crystal  space group  system  functional  surface energy [J/m²]
HfWO4  Cmmm  (100) surface  r2SCAN meta-GGA  1.4
Fe11MoY  Imm2  (130) face  r2SCAN meta-GGA  2.3